Task: estimate the r2SCAN result for Sc in dilute solid solution in CaPtAl in Pnma (remark: it replaces Ca; with a chemical potential of -0.67 eV for the replaced atom).
Answer: heat of solution with respect to the pure elemental solute -0.98 eV

Task: estimate the r²SCAN+rVV10 result for HfPoS in P3m1.
Answer: nearest-neighbour Hf–S distance 2.54 Å and nearest-neighbour Hf–Po distance 2.97 Å

Q: What does r2SCAN give for MgPd5As (100) in P4/mmm (outermost layer Pd3As, subsurface MgPd2)?
A: The workfunction is 4.85 eV.

Task: estimate the RPA+ on r²SCAN's orbitals result for diffusion of Ca-site In via Ca vacancies in calcium difluoride (CaF2) (fluorite-type, q = -1) (remark: this method missed its lab check).
Answer: 3D migration barrier 2.48 eV

Q: What does r²SCAN+rVV10 give for the (100) face of rubidium tetrathiotungstate (Rb2WS4) in Pnma (outermost layer S, subsurface Rb, from the bulk band edges)?
A: The EA is 3.12 eV.

Task: estimate the r2SCAN result for the vacancy-Zr pair (V_Hf–Zr_Hf) in monoclinic hafnium(IV) oxide in P2_1/c (remark: Zr_Hf–v_Hf(-4) may not be converged; v_Hf(-4) may not be converged).
Answer: complex binding energy (energy released on pairing) for Zr_Hf[0] + V_Hf[4-] -> (Zr_Hf-V_Hf)[4-] 0.17 eV

Q: What does r²SCAN+rVV10 give for Ba3P4 (010) in Fdd2 (outermost layer BaP, subsurface BaP2, from the bulk band edges)?
A: The ionization energy is 3.06 eV.

Task: estimate the HSE06 result for a randomly mixed alloy of Sc2Te2.688Se0.312 in Fddd.
Answer: calculated energy gap including spin-orbit interaction 0.37 eV, calculated band-gap bowing 0.35 eV and bowing parameter with spin-orbit coupling 0.27 eV

Task: estimate the r²SCAN+rVV10 with HSE06 band edges result for N on S's site in orthorhombic GeS in Pnma (in the growth that favours it most).
Answer: formation energy at the VBM for charge state +1 2.62 eV, formation energy at the VBM for charge state 0 2.27 eV and formation energy at the VBM for charge state -1 2.53 eV

Task: estimate the r2SCAN result for Sr3Ru(CN)3 (10-10) in P6_3/m (outermost layer N, subsurface Sr).
Answer: workfunction 2.67 eV

Task: estimate the r2SCAN result for Bi6IrO12 (11-20) in R-3 (outermost layer Bi, subsurface O and BiO, from the bulk band edges).
Answer: ionization energy 4.57 eV

Task: estimate the r²SCAN+rVV10 result for ordered Zr0.5Ti0.5Te2 in P2/m.
Answer: nearest-neighbour Ti–Te distance 2.79 Å and nearest-neighbour Zr–Te distance 2.88 Å

Task: estimate the r2SCAN result for ScIn(BO3)2 (10-14) in R-3 (outermost layer half a plane of O, subsurface half a plane of O and ScInB2O2).
Answer: position of filled surface states above the valence band edge 0.54 eV, E_CBM − E_SS (lowest unoccupied surface state) 0.40 eV and average surface stress (f_xx + f_yy)/2 (positive in tension) 1.6 N/m

Task: estimate the HSE06 result for interstitial Sc in Sc2WO6 in P42/mnm (remark: further charges may be stable).
Answer: E(3+/2+) - E_VBM 3.07 eV, E_CBM - E(3+/2+) 0.86 eV, E(2+/+) - E_VBM 3.41 eV and E_CBM - E(2+/+) 0.52 eV

Task: estimate the HSE06 result for Ti2Ru3As2 (01-12) in R3m (outermost layer half a plane of Ru, subsurface 2 Ti, from the bulk band edges).
Answer: EA 2.89 eV

Task: estimate the r²SCAN with HSE06 band edges result for a Sn-for-Sb substitution in half-Heusler ScPdSb (at the allowed chemical potentials that minimize its formation energy) (remark: Its formation energy is below zero at every Fermi level, so either the crystal takes up this defect in bulk, or a competing phase that would limit it isn't listed).
Answer: formation energy ΔE_f with the Fermi level at the center of the bandgap -0.56 eV

Task: estimate the r²SCAN+U result for Sr2CoWO6 in P-1.
Answer: E_hull 0.0 meV atom⁻¹ and crystallographic density D_x 6.83 g/cc

Task: estimate the r²SCAN+rVV10 with HSE06 band edges result for a Te self-interstitial in ordered Hg0.25Cd0.75Te in P-43m.
Answer: ZPL energy for electron capture by the +1 charge state 0.83 eV, lattice reorganization energy λ (e⁻ capture, initial q = +1) 0.24 eV, luminescence peak if a centre of charge +1 captures an electron radiatively 0.59 eV and FWHM at 300 K of the luminescence from electron capture by a centre of charge +1 0.26 eV

Task: estimate the PBE0 result for the Y-Be pair (Y_Al–Be_Al) in wurtzite aluminium nitride in P6_3mc (remark: the host may rearrange around Be_Al–Y_Al(+1)).
Answer: E(+/0) - E_VBM 0.69 eV

Task: estimate the DD-RSH-CAM result for Ta on the Cu site in sulvanite-type copper tantalum sulfide.
Answer: E(2+/+) - E_VBM 0.37 eV, E_CBM - E(2+/+) 3.23 eV, E(+/0) - E_VBM 1.62 eV, donor ionization energy (+/0) 1.98 eV, acceptor ionization energy (0/-) 3.07 eV and E_CBM - E(0/-) 0.53 eV

Q: What does r²SCAN with HSE06 band edges give for Y on the Sr site in SrY2Si3O10 in P-1?
A: The E(-/2-) - E_VBM is 6.61 eV, the E_CBM - E(-/2-) is 0.20 eV, the E(2-/3-) - E_VBM is 6.76 eV and the E_CBM - E(2-/3-) is 0.06 eV.

Q: What does CCSD(T) embedded in RPA+ give for diffusion of interstitial Sn in aluminum(III) oxide (Al2O3) (corundum, q = 0) (remark: In r2SCAN a form with the displaced host atom further from the guest, or the host further rearranged, lies up to 0.4 eV below the lowest compact form; this method missed its lab check)?
A: The 3D migration barrier is 2.16 eV.

Task: estimate the r²SCAN+rVV10 with HSE06 band edges result for F on Se's site in Ge4Se9 in Pca21 (site 4a at 0.15 0.34 0.48).
Answer: FWHM at 300 K of the luminescence from electron capture by a centre of charge 0 0.42 eV

Q: What does HSE06 give for a Pm-for-Zn substitution in ordered ZnTe0.5S0.5 in Cm (crystallographic site 2a located at 0.74, 0, 0.2) (remark: 4f levels left out)?
A: The E(+/0) - E_VBM is 2.08 eV and the donor ionization energy (+/0) is 0.02 eV.

Task: estimate the r²SCAN+rVV10 result for Cs2HgO2 (101) in I4/mmm (outermost layer Cs, subsurface O).
Answer: average surface stress (f_xx + f_yy)/2 (positive in tension) 0.2 N/m

Task: estimate the r²SCAN+rVV10 result for a random alloy of AgInTe1.25S0.75 in I-42d.
Answer: average silver–tellurium nearest-neighbour (NN) separation 2.79 Å, average silver–sulfur nearest-neighbour (NN) separation 2.56 Å, average indium–tellurium nearest-neighbour (NN) separation 2.79 Å and average indium–sulfur nearest-neighbour (NN) separation 2.51 Å

Task: estimate the r2SCAN result for the (101) surface of Ti2Ni2GaSb in I-42d (ending in TiSb over Ni and TiGa and, on the other side, ending in Ni over TiSb, Ni and TiGa).
Answer: mean surface excess energy per unit area 2.01 J/m^2, position of filled surface states above the valence band edge 0.30 eV and tensile surface stress averaged over both faces and all in-plane directions 1.8 N/m

Q: What does r2SCAN give for the (101) face of lanthanum copper oxytelluride (LaCuOTe) in P4/nmm (outermost layer La, subsurface CuO)?
A: The surface formation energy is 0.63 J/m^2.

Q: What does r²SCAN with HSE06 band edges give for the S vacancy in Hf2N2S in P-3m1 (at the allowed chemical potentials that minimize its formation energy) (remark: further charges may be stable)?
A: The formation energy ΔE_f with the Fermi level at the center of the bandgap is 0.96 eV.

Task: estimate the r²SCAN+rVV10 result for CrTeSe4 in P2/m.
Answer: layer exfoliation energy 20.3 meV/Å^2, exfoliation energy 83 meV atom⁻¹, Fermi-level DOS of the isolated layer 0.22 per eV per atom, VB–CB overlap (monolayer) 0.22 eV and single-layer work function Φ 5.64 eV

Task: estimate the r²SCAN+rVV10 result for Ca2Zn2Bi3 (10-1) in C2/m (outermost layer Bi, subsurface Zn).
Answer: surface formation energy 0.55 J/m^2

Q: What does r²SCAN+rVV10 with HSE06 band edges give for Sm on In's site in In2TeSe4 in I4/m (in the growth that favours it most) (remark: further charges may be stable)?
A: The formation energy ΔE_f with the Fermi level at the center of the bandgap is 1.17 eV.